Calculated properties

crystal  space group  functional  density of states within about 0.2 eV of the Fermi level [states/eV per atom]
Nb3MoCo2Cu2  P4mm  PBEsol+SOC  1.031